Computed values

## LiCl (space group No. 194), (11-20) surface, 10.6 Å thin film
HSE06 results
VBM depth below vacuum: 8.84 eV

## Y2Se3 (space group No. 15), (010) surface, 12.0 Å thin film
HSE06 results
VBM depth below vacuum: 6.12 eV

## NiLi2O2 (space group No. 164), (0001) surface, 4.9 Å thin film
r²SCAN results
VBM depth below vacuum: 2.89 eV

## Hg3STe2 (space group I-4m2), (100) surface, 6.7 Å film
PBEsol results
VBM depth below vacuum: 4.96 eV

## Fe2La2O3S2 (space group No. 139), (100) surface, 5.9 Å thin film
HSE06 results
VBM depth below vacuum: 3.09 eV

## SrS2O6 (space group No. 146), nanosheet, number of layers: 4
HSE06+D3 results
VBM depth below vacuum: 9.03 eV

## wolframite-type VInO4 (space group No. 13), (001) surface, 4.9 Å thin film
PBEsol+U results
VBM depth below vacuum: 7.99 eV

## CoNaF3 (space group No. 62), (100) surface, 8.4 Å thin film
r²SCAN results
remark: not the ground state
VBM depth below vacuum: 5.42 eV

## chalcopyrite BeGeN2, (110) surface, 5.9 Å thin film
LDA results
VBM depth below vacuum: 6.12 eV

## ZnMg2O3 (space group No. 36), (100) surface, 14.7 Å thin film
SCAN results
VBM depth below vacuum: 5.69 eV

## Cd4S3Te (space group No. 8), (010) surface, 4.2 Å thin film
r2SCAN+rVV10 results
VBM depth below vacuum: 6.20 eV

## HgSnS2 (space group No. 164), (11-20) surface, 5.4 Å thin film
r²SCAN results
VBM depth below vacuum: 5.64 eV

## RhSbSe4 (space group No. 12), nanosheet, number of layers: 3
LDA results
VBM depth below vacuum: 5.67 eV

## ZrCaP2, film, in (11-20) orientation,, around 9 Å in thickness, indices relative to the ordered structure's axes, outermost Ca exchanged for Cd
r²SCAN results
VBM depth below vacuum: 4.74 eV

## PbCdSnS3 (space group P3m1), (11-20) surface, 6.0 Å film
PBEsol+D3 results
VBM depth below vacuum: 4.83 eV

## CdMgO2 (space group No. 59), (010) surface, 9.0 Å thin film
MS0 results
VBM depth below vacuum: 5.02 eV

## YSiTe3 (space group No. 162), nanosheet, 1-layer slab
HSE06+D3 results
VBM depth below vacuum: 6.17 eV

## CoAsS (space group No. 29), (010) surface, 16.5 Å thin film
r²SCAN results
VBM depth below vacuum: 5.07 eV

## AcSCl (space group No. 216), (110) surface, 22.1 Å thin film
r2SCAN+rVV10 results
VBM depth below vacuum: 5.18 eV

## Zn3Se2Te (space group No. 9), (010) surface, 18.4 Å thin film
LDA results
VBM depth below vacuum: 5.51 eV

## InGa4P2Sb3 (space group R3m), (11-20) surface, 6.3 Å film
r²SCAN results
VBM depth below vacuum: 5.09 eV

## Hf2PtSe4Te2, neutral Te vacancy (next to 3 Hf) in a sheet, 27-atom cell
r²SCAN results
remark: doubtful
VBM depth below vacuum: 5.11 eV

## Ba2NF (space group No. 166), (10-10) surface, 3.4 Å thin film
HSE03 results
VBM depth below vacuum: 1.60 eV

## MgHgZnTe3 (space group Cm), (010) surface, 8.9 Å film
r²SCAN results
VBM depth below vacuum: 5.58 eV